Task: estimate the r²SCAN+rVV10 result for tetragonal BeNiS2 in P4_2/mmc.
Answer: volume 15 Å³ per atom